Calculated properties

Q: What does DFT (PBEsol) give for cubic ordered Mg$_{0.25}$Zn$_{0.75}$S [P$\bar{4}$3m] (remark: doubtful: two programs disagree under PBEsol)?
A: The softest optical mode frequency at q = 0 (negative if unstable) is 73.61 cm^-1.

Task: estimate the r2SCAN+rVV10 result for trigonal GeIn$_4$STe$_6$ [P$\bar{3}$m1].
Answer: softest optical mode frequency at q = 0 (negative if unstable) -144.9 cm^-1

Task: estimate the DFT (PBEsol) result for tetragonal As$_2$Si$_2$TaW [P4mm].
Answer: softest optical mode frequency at q = 0 (negative if unstable) 114.2 cm^-1

Task: estimate the DFT (r2SCAN) result for rhombohedral F$_6$ScTl [R$\bar{3}$] (at p = 20 GPa).
Answer: softest optical mode frequency at q = 0 (negative if unstable) -42.08 cm^-1

Task: estimate the hybrid DFT (HSE06) result for orthorhombic GaIn$_5$P$_4$Sb$_2$ [C222] (uniaxial strain ε = -0.5% along [010]).
Answer: softest optical mode frequency at q = 0 (negative if unstable) 49.06 cm^-1

Task: estimate the DFT (r2SCAN) result for tetragonal GeIn$_2$Te [I$\bar{4}$2d] (+0.8% biaxial strain parallel to (001)).
Answer: softest optical mode frequency at q = 0 (negative if unstable) 41.88 cm^-1

Task: estimate the DFT (PBEsol) result for ScIn2N3 [Immm].
Answer: softest optical mode frequency at q = 0 (negative if unstable) 130.3 cm^-1, average high-frequency dielectric constant 9.772 and n$_{avg}$ (long-wavelength limit, mean over directions) 3.126

Task: estimate the rVV10 result for rhombohedral HfO$_6$SiSn$_2$ [R3] (-3% equibiaxial strain in (0001), other strain components zero).
Answer: softest optical mode frequency at q = 0 (negative if unstable) 112.7 cm^-1

Q: What does DFT (r2SCAN) give for rhombohedral LuNaPo$_2$ [R$\bar{3}$m]?
A: The softest optical mode frequency at q = 0 (negative if unstable) is 69.47 cm^-1, the average high-frequency dielectric constant is 7.728, the n$_{avg}$ (long-wavelength limit, mean over directions) is 2.780 and the optical anisotropy Δn (n$_e$ − n$_o$) is -0.432.

Q: What does DFT (r2SCAN) give for tetragonal Nb$_2$Ru [I4/mcm]?
A: The softest optical mode frequency at q = 0 (negative if unstable) is 63.02 cm^-1.

Q: What does DFT (PBEsol) give for orthorhombic BGa$_2$N$_2$P [Imm2]?
A: The softest optical mode frequency at q = 0 (negative if unstable) is 167.7 cm^-1, the lattice thermal conductivity (κ$_{xx}$ + κ$_{yy}$ + κ$_{zz}$)/3 at 300 K is 77.49 W m-1 K-1 and the Tr(κ$_L$)/3 at 300 K with zero isotopic mass variance is 82.82 W m-1 K-1.

Q: What does MACE-MPA-0 (machine-learned potential) give for YLuInO2 [I4mm]?
A: The softest optical mode frequency at q = 0 (negative if unstable) is 43.83 cm^-1.